First-principles data

amorphous Si3N4 with 4.3 NH2 and 4.3 NH per nm², full inhibitor layer of HCOOH (bound by HCOOH + NH2* → CHO2* + NH3), 1.16 nm² cell, 4.3 molecules per nm² | r2SCAN+rVV10 (remark: one patch of a glass that a learned potential made; the slab has a lower form) | mean d(O-Si) of the bonds to the surface: 1.68 Å | mean Bader charge of the largest adsorbed fragment of a molecule: -0.86 e | supercell dipole moment change from the uninhibited surface, positive when the positive end points to the vacuum: -1.02 e Å
methyl-functionalized amorphous SiO2 (model of SiOCH) with 2.8 Si-CH3/nm² and 1.4 OH/nm², inhibitor layer of ethanol (bound by EtOH → C2H5O* + H*, opening a bond of the surface), 1.45 nm² cell, 0.7 molecules per nm² | r2SCAN+rVV10 (remark: one patch of a glass that a learned potential made; sensitive to the site; the slab may have a lower form; this layer may not form) | mean d(O-Si) of the bonds to the surface: 1.64 Å | mean Bader charge of the largest adsorbed fragment of a molecule: -0.83 e | supercell dipole moment change from the uninhibited surface, positive when the positive end points to the vacuum: 0.31 e Å
Si(100)-(2×1), with one H on each dimer atom, full inhibitor layer of butanal (bound by butanal + H* → C4H9O*), 1.18 nm² cell, 6.8 molecules per nm² | r2SCAN+rVV10 (remark: this layer may not form) | mean d(O-Si) of the bonds to the surface: 1.66 Å | mean Bader charge of the largest adsorbed fragment of a molecule: -0.84 e | supercell dipole moment change from the uninhibited surface, positive when the positive end points to the vacuum: 0.68 e Å